rev-vdW-DF2//r²SCAN+rVV10 run on hydroxylated α-cristobalite SiO2(101) (single silanols, 4.9 OH/nm²), reaction Ga-O-H* + Ti(OMe)4 → Ga-O-Ti(OMe)3* + MeOH (next cycle's ligand exchange; following O-H* + GaMe3 → O-GaMe2* + CH4 and then O-GaMe2* + H2O → O-GaMe(OH)* + CH4 and then O-GaMe(OH)* + H2O → O-Ga(OH)2* + CH4; the grafted Ga is bonded to one O and one OH of the surface), 1.63 nm² cell (remark: r2SCAN+rVV10 missed its lab check on barriers; other bonds change too; the reference surface relaxed to a lower form; the starting fragment isn't quite the equation's) finished: barrier height ΔE‡ referenced to the adsorbed reactant state = 0.42 eV, effective barrier with desorption included (largest climb from any state to a later one along the reaction path) = 1.32 eV
rev-vdW-DF2//r²SCAN+rVV10 run on Ge(111) with a full layer of Br, one on each top Ge atom, etch step (*Ge)3GeBr + NH3(g) → (*Ge)3Ge(NH2) + HBr(g) (NH3 replacing Br), 1.25 nm² cell (remark: r2SCAN+rVV10 missed its lab check on barriers; a higher saddle may lie on the way; other bonds change too) finished: intrinsic barrier from the adsorbed state = 0.94 eV, energy of the transition state relative to the isolated reactants = 0.80 eV, barrier for the reverse step, starting from the adsorbed products = 0.37 eV, overall activation energy with desorption included, taken as the largest climb from any state to a later one = 0.94 eV
rev-vdW-DF2//r²SCAN+rVV10 run on (110)-oriented silicon in which every top surface atom carries one H atom, etch step (*Si)(*SiH)2SiCl + HF(g) → (*Si)(*SiH)SiClF + *SiH2 (HF breaking the Si-Si chain bond), 1.25 nm² cell (remark: r2SCAN+rVV10 missed its lab check on barriers) finished: ΔE‡ relative to the adsorbed reactants = 2.02 eV, E(TS) − E(separated reactants) = 1.80 eV, reverse activation energy = 1.52 eV